First-principles data

Crystal & Space group & Theory & Remark & B$_{0}$ [GPa] \\
\hline
Hg$_{3}$MgS$_{2}$Se$_{2}$ & Cmm2 & GGA-PBEsol & - & 54 \\
C$_{6}$Nb$_{3}$Ru$_{4}$ & R$\bar{3}$m & PET-OMAD-S (machine-learned potential) & - & 269 \\
RbNaRhF6 & P312 & r²SCAN & - & 25 \\
AgCo$_{4}$Ir & P4/mmm & PET-OMat-S (machine-learned potential) & - & 158 \\
Fe$_{3}$Hf$_{4}$Zn & P4/mmm & GGA-PBEsol & - & 166 \\
C$_{22}$H$_{12}$S$_{4}$ & P$\bar{1}$ & rVV10 & doubtful: the cell isn't fully relaxed & 16 \\
In4Al3NP6 & R3m & PET-OMat-S (machine-learned potential) & - & 72 \\
AsNdSc & I4/mmm & SevenNet-l3i5 (machine-learned potential) & - & 69 \\
AsLiSr & P6$_{3}$/mmc & optPBE-vdW & - & 41 \\
AgAl$_{2}$Se$_{4}$ & P$\bar{4}$2m & r²SCAN & - & 39 \\
CaAl$_{2}$S$_{4}$ (calcium thioaluminate) & I422 & MACE-MPA-0 (machine-learned potential) & - & 39 \\
FeMnPt$_{2}$ & Pmmm & rVV10 & not the ground state & 167 \\